When a surface C atom (bonded to 3 H, and to F of the adsorbate; 0.8 Å above the adsorbate-free surface's top heavy atom) beside reacted F2 (split into CH3F (with CH3 from the slab, with no bond to the surface) and F (on Si)) on α-cristobalite SiO2(101) with 4.9 Si-CH3 per nm² (coverage 0.61 per nm²) is calculated with PBEsol ΔSCF on r2SCAN+rVV10 geometries (remark: its lab check passed, but had no case like this; other products may be lower), the C 1s core-level binding energy (CLBE, from the surface's pre-adsorption vacuum level, aligned to one measured peak) is 291.87 eV.